Ga6Sb4AsP (Cm, #8)
functional: DFT (PBEsol)
ΔH_mix relative to Ga3Sb2As (Imm2) and Ga3Sb2P (Imm2): 0.553 meV atom⁻¹